With HSE06 hybrid DFT, we obtain for triclinic La2SiO4I2 [P-1] a computed energy gap of 4.56 eV.
With HSE06 hybrid DFT, we obtain for tetragonal Rb2BaOs2O7 [I4/mmm] a computed energy gap of 2.03 eV.
With HSE06 hybrid DFT, we obtain for Fr2SbF8 [C2/m] a computed energy gap of 4.22 eV.
With HSE06 hybrid DFT, we obtain for monoclinic RbCr2F7 [P2/m] a computed energy gap of 5.15 eV.